trigonal SnSiC (P-3m1)
functional: r²SCAN
density of states within about 0.2 eV of the Fermi energy: 0.077 states/eV per atom
modulus of rigidity (Hill average): 64.55 GPa
Young's modulus (Voigt–Reuss–Hill average): 159.6 GPa
stiffness matrix element C11: 202.4 GPa
stiffness matrix element C12: 43.76 GPa
stiffness matrix element C13: 42.15 GPa

tetragonal SnO2 (I-4)
functional: evGW@r2SCAN
calculated minimum vertical band gap: 5.773 eV
experimental value: SnO2 (P42/mnm): band gap = 3.5 eV (approximate)